Calculations on Pt₉Si (space group P4/nmm, #129) with r2SCAN yield a net spin moment of 0.00 μB/atom.

Calculations on NbCo₃P₂ (space group Ama2, #40) with r²SCAN+rVV10 yield a net spin moment of 0.39 μB/atom.

With r2SCAN, we obtain for CaMnTiN₃ (space group P4/nmm, #129) a net spin moment of 0.00 μB/atom.

Calculations on Sr₂ZnTl₂Sn (space group Cm, #8) with r2SCAN yield a net spin moment of 0.00 μB/atom.

With r²SCAN+rVV10, we obtain for KNa2AcBi2Se6 (space group C2/m) a net spin moment of 0.00 μB/atom.

Calculations on Li4SrLa15Co4O32 (space group C2) with r²SCAN+U yield a net spin moment of 0.00 μB/atom.

Calculations on Sr₃VO₅ (space group P4/ncc, #130) with r²SCAN+U (remark: the magnetic order is undecided) yield a net spin moment of 0.11 μB/atom.

Calculations on Sr3Cu2Tc3O10 (space group P1) with r²SCAN+U yield a net spin moment of 0.00 μB/atom.

Calculations on Ni₃Pd₄Ga (space group Im3̄m, #229) with PBEsol yield a net spin moment of 0.00 μB/atom.

With r²SCAN+U, we obtain for BaNi₂HfO₆ (space group Cm, #8) a net spin moment of 0.00 μB/atom.

Calculations on Co₃SnSi (space group Pnma, #62) with r2SCAN yield a net spin moment of 0.00 μB/atom.

With r²SCAN+U+rVV10, we obtain for Cs₂FeAuCl₆ (space group I4/mmm, #139) a net spin moment of 0.00 μB/atom.

With r²SCAN+rVV10, we obtain for manganese bismuth telluride (space group R3̄m, #166) a net spin moment of 0.00 μB/atom.

With r2SCAN, we obtain for ScAg₂Sn (space group Cmcm, #63) a net spin moment of 0.00 μB/atom.

With r2SCAN, we obtain for Ta2Os6C (space group Fm-3m) a net spin moment of 0.00 μB/atom.

With r2SCAN, we obtain for NbMoZn₄ (space group P6₃mc, #186) a net spin moment of 0.00 μB/atom.